First-principles data

crystal, symmetry, case, theory, result
titanium(IV) telluride, "I4/mmm, no. 139", -, SCAN+rVV10, density of electronic states g(E) within roughly 0.2 eV on either side of the Fermi level 0.527 states/eV per atom; spin polarization around the Fermi energy 77.40 %; largest atomic spin magnetic moment 1.365 μB
PtSi4C4Sn, P3m1, +0.5% biaxial strain in the (11-20) plane, GGA-PBEsol, atomic volume 12.7 A^3/atom
B2Al2NP3, "C2, no. 5", -, r2SCAN meta-GGA, formation energy per atom -0.48 eV/atom
AgAlO2, P63/mmc, "+1.5% biaxial strain in the (11-20) plane, other dimensions held", r2SCAN meta-GGA, strain energy Es 7.070 meV atom⁻¹; avg. in-plane stress (+ = tension) 6.587 GPa
ordered CaSn0.5Ge0.5S2, "P2/m, no. 10", -, GGA-PBEsol, direction-averaged hole mass mh (harmonic mean) 0.344 m₀; shear modulus (VRH average) 37.34 GPa; VRH-averaged elastic modulus E 93.64 GPa; isotropic Poisson ratio (VRH) 0.254; polycrystalline longitudinal sound velocity 5.519 km/s
Al3Rh4Ti, "I4/mmm, no. 139", -, HSE06 hybrid DFT, atomic volume 13.5 A^3/atom
PbSnBaO3, "Cc, no. 9", -, GGA-PBEsol, mean electronic dielectric constant ε∞ 5.954; direction-averaged n(0) 2.440
AgLi4Cl5, "R3m, no. 160", -2% uniaxial strain along [1-100], HSE06 hybrid DFT, computed Eg^dir 4.205 eV
NbOIBr2, C2, -, r2SCAN+D3(BJ), atomic volume 28.3 A^3/atom
TiBaN2, "P4/nmm, no. 129", on the lattice of BaHfN2, RS-DDH, computed Eg^dir 2.139 eV
Hf2TiO6, "P-31m, no. 162", -, r2SCANh, computed bandgap energy 3.49 eV
Rb2KF3, "I4/mmm, no. 139", -, HSE06 hybrid DFT, computed Eg^dir 5.078 eV